First-principles data

Cr3MoO12 (space group P4mm) was studied in PBEsol, where its enthalpy of formation equals -1.6 eV/atom.